Calculated properties

Calculations on Ni2PtCo3Fe2 (Pmm2) with OFR2 yield a density of states within about 0.2 eV of the Fermi level of 0.807 states/eV per atom, a spin polarisation near the Fermi level of -62.80 % and a largest spin moment on one atom of 2.891 μB.

Calculations on TaSn2Se4Te2 (P3m1) with r2SCAN+D3(BJ) yield a density of states within about 0.2 eV of the Fermi level of 0.432 states/eV per atom.

With r2SCAN, we obtain for Nb3TiY2Ge4 (C222) (remark: doubtful: the k-mesh, or the interpolation on it, may be too coarse) a density of states within about 0.2 eV of the Fermi level of 0.329 states/eV per atom.

With OFR2, we obtain for ScTe3 (Cmcm) a density of states within about 0.2 eV of the Fermi level of 0.288 states/eV per atom.

With vdW-DF-C09, we obtain for SnZn4Se5 (I4/mmm) (at 5 GPa) a density of states within about 0.2 eV of the Fermi level of 0.181 states/eV per atom.

With LDA, we obtain for CdHg2La (Fm-3m) (using the LaHg2Tl cell parameters) (remark: doubtful) a density of states within about 0.2 eV of the Fermi level of 0.380 states/eV per atom and a mean Fermi velocity of 9.747 10⁵ m/s.

Calculations on HfTa2N (Cmc21) with r2SCAN yield a density of states within about 0.2 eV of the Fermi level of 0.515 states/eV per atom.

With HSE06, we obtain for Nb6NiAu (Pm-3) a density of states within about 0.2 eV of the Fermi level of 1.036 states/eV per atom, a shear modulus (Hill average) of 83.17 GPa, a Young's modulus (Hill average) of 218.5 GPa, an elastic constant C11 of 368.2 GPa, an elastic constant C12 of 108.5 GPa and an elastic constant C44 of 61.25 GPa.

Calculations on WSiC2 (P6_3mc) (using the TiSiC2 cell parameters) with r2SCAN yield a density of states within about 0.2 eV of the Fermi level of 0.513 states/eV per atom.

With PBEsol, we obtain for Co4Ge (C2/c) a density of states within about 0.2 eV of the Fermi level of 0.950 states/eV per atom, a spin polarisation near the Fermi level of -42.07 % and a largest spin moment on one atom of 1.446 μB.

With rev-vdW-DF2, we obtain for yttrium platinum borocarbide (I4/mmm) (+2% strain along the [001] axis, no transverse cell relaxation) a density of states within about 0.2 eV of the Fermi level of 0.370 states/eV per atom.

Calculations on AlPd3 (Pm-3m) with BLYP yield a density of states within about 0.2 eV of the Fermi level of 0.737 states/eV per atom and a mean Fermi velocity of 3.640 10⁵ m/s.